When Ag2AlBSe4 (I-4, tetragonal) is calculated with strained cells' stresses (r2SCAN+rVV10), the AMSET input longitudinal modulus is 86 GPa.

We ran r2SCAN+U with the gap of HSE06, with independent particles on NaV2O4 (Pmmn) and found that its k (film, λ = 193 nm) is 0.60 and its thin-film refractive index (n) at λ = 193 nm is 2.21.